{"compound": "MnCoRhAl", "space_group": "F-43m", "method": "r²SCAN", "unscreened plasma frequency [eV]": 3.85, "root-mean-square Fermi velocity [×10⁵ m/s]": 4.75, "ρ·λ [×10⁻¹⁶ Ω m²]": 16.0}
{"compound": "Sr2Zn3Al", "space_group": "Cm", "method": "r²SCAN", "unscreened plasma frequency [eV]": 3.54, "root-mean-square Fermi velocity [×10⁵ m/s]": 5.08, "ρ·λ [×10⁻¹⁶ Ω m²]": 22.4, "lowest Drude plasma frequency [eV]": 2.82, "maximum plasma frequency [eV]": 4.04, "ρλ product along the best axis [×10⁻¹⁶ Ω m²]": 17.7}